Simulation summary

- oxygen vacancy in amorphous indium–hafnium oxide (In:Hf atomic ratio 5:1), averaged over 5 O sites, each coordinated by 3 In: HSE06 (remark: a learned potential made the glass; probably too shallow; leaves out levels buried in the valence band; some of its traps are shallow in r2SCAN, and may ionise in a larger cell) filled Kohn-Sham defect level relative to the conduction band minimum (charge 0) -1.18 eV